1. Co2GaZn in Fm-3m, cubic: DFT-HSE06 electronic DOS in a window of about ±0.2 eV centered on the Fermi energy 0.282 states/eV per atom, mean magnitude of the group velocity on the Fermi surface 7.349 10⁵ m/s
2. Al4N2PSb in Pm, +1% uniaxial strain along [001]: DFT-r2SCAN electronic DOS in a window of about ±0.2 eV centered on the Fermi energy 0.106 states/eV per atom, total energy per atom referenced to zero strain 0.644 meV atom⁻¹, σ (uniaxial, tension positive) 1.305 GPa
3. MoNTi in Imma, orthorhombic: HSEsol electronic DOS in a window of about ±0.2 eV centered on the Fermi energy 0.442 states/eV per atom
4. Pd5Ni in P4/mmm: DFT-HSE06 electronic DOS in a window of about ±0.2 eV centered on the Fermi energy 0.467 states/eV per atom, spin polarization near E_F -62.22 %, largest on-site spin moment 1.395 μB
5. OTi4 in Pm-3m, cubic, using the Zr4O cell parameters: TM electronic DOS in a window of about ±0.2 eV centered on the Fermi energy 0.948 states/eV per atom
6. B2GaO6Sr in R-3, rhombohedral, biaxial ε_∥ = +0.5%, (0001) plane: MVS electronic DOS in a window of about ±0.2 eV centered on the Fermi energy 0.738 states/eV per atom
7. CoGaNi2 in P4/mmm, tetragonal, -3% uniaxial deformation along [001]: PBEsol+SOC electronic DOS in a window of about ±0.2 eV centered on the Fermi energy 1.268 states/eV per atom, largest on-site spin moment 1.364 μB, largest single-atom μ_orb (magnitude) 0.110 μB
8. Si6TaWZr in Fmm2, orthorhombic: DFT (LDA) electronic DOS in a window of about ±0.2 eV centered on the Fermi energy 0.230 states/eV per atom